ordered GeSe₀.₂₅Te₀.₇₅ (space group Pm) was studied in r²SCAN (remark: doubtful), where its directional harmonic mean hole mass ⟨1/m_h*⟩⁻¹ equals 0.213 mₑ.

Within r²SCAN+rVV10, Sc2GeO5 (space group C2/c) (+1% uniaxial strain along [010]) (remark: doubtful) is found to have a directional harmonic mean hole mass ⟨1/m_h*⟩⁻¹ of 2.727 mₑ.

LaFCl2 (space group R3m) (at 8 GPa) was studied in HSE06+D3, where its directional harmonic mean hole mass ⟨1/m_h*⟩⁻¹ equals 0.821 mₑ.

Within GGA-PBEsol, ordered Sc₀.₂₅Ga₀.₅Al₀.₂₅N (space group Pm) (at p = 2 GPa) (remark: doubtful) is found to have a directional harmonic mean hole mass ⟨1/m_h*⟩⁻¹ of 0.641 mₑ.

chalcopyrite CuBSe₂ (space group I4̄2d) was studied in SCAN, where its directional harmonic mean hole mass ⟨1/m_h*⟩⁻¹ equals 0.411 mₑ.

In₂O₃ (space group C2/m) (at p = 5 GPa) was studied in MS2, where its directional harmonic mean hole mass ⟨1/m_h*⟩⁻¹ equals 1.191 mₑ.

C₃H₃N₇S₃ (space group P1̄) (at p = 4.5 GPa) was studied in HISS (remark: doubtful), where its directional harmonic mean hole mass ⟨1/m_h*⟩⁻¹ equals 1.989 mₑ.

Within GGA-PBEsol, LaSrO2Br (space group I4mm) (remark: doubtful) is found to have a directional harmonic mean hole mass ⟨1/m_h*⟩⁻¹ of 2.686 mₑ.